DFT results

- CuFe<sub>2</sub>Si [Fm-3m]: r²SCAN (remark: doubtful) lowest optical phonon frequency at Γ (imaginary shown as negative) 207.2 cm⁻¹
- RbCuScF6 [P312], on the lattice of RbCuAlF6: MS-B86bl total magnetic moment per atom 0.11 μB/atom
- CuBi [Pmma], +2% biaxial strain in the (001) plane, other dimensions held: r2SCAN+D3(BJ) strain energy per atom 8.461 meV/atom, ⟨σ<sub>∥</sub>⟩ (tension positive) 3.263 GPa
- FeMn2TiO6 [R3]: PET-OMat-S (machine-learned potential) elastic modulus C<sub>44</sub> 45.96 GPa, Poisson's ratio from the Hill-averaged bulk and shear moduli 0.324, v<sub>L</sub> (polycrystal) 7.038 km/s, polycrystalline transverse sound velocity 3.593 km/s, θ<sub>D</sub> from the mean sound velocity 541.8 K